Computed values

HSE06 run on Al4 As3 Ga2 N3 (P3m1, trigonal), Al-site Hg (next to 4 As), substituted fraction x = 1/12 finished: electronic DOS in a window of about ±0.4 eV centered on the Fermi energy = 0.091 states/eV per atom
PBEsol run on Al3 As5 B2 (R3m, rhombohedral) finished: theoretical energy band gap = 0.44 eV
HSE06 run on Cd6ZnS4Se3 (R3m), neutral Se vacancy (site 3 of 3), 42-atom cell, from the pure elements (remark: doubtful: it includes the strain energy of another functional's geometry) finished: E_form = 2.88 eV
LDA run on B2 C1 Ni2 Y1 (I4/mmm, tetragonal), (100)-oriented surface, 7.0 Å thick film (remark: doubtful: it includes the strain energy of another functional's geometry) finished: surface energy γ = 2.57 J m-2
HSE06 run on Al1 Ga1 Ni12 Ti2 (I4/mmm, tetragonal) finished: electronic DOS in a window of about ±0.4 eV centered on the Fermi energy = 0.500 states/eV per atom, energy relative to the composition-weighted average of TiNi6Ga and TiNi6Al in their P4/mmm forms = 0.632 meV per atom
HSE06 run on Ga3NAsSb (Cm), neutral Ga vacancy (site 1 of 3), 36-atom cell finished: electronic DOS in a window of about ±0.4 eV centered on the Fermi energy = 0.131 states/eV per atom
r²SCAN run on Br4 Hg1 Tl2 (C2/m, monoclinic), (001)-oriented surface, 14.8 Å thick film finished: conduction band minimum below the vacuum level = 3.55 eV
HSE06 run on Ca2 Mg6 Y1 (P6/mmm, hexagonal) (remark: doubtful: it includes the strain energy of another functional's geometry) finished: ΔE_f = -0.05 eV per atom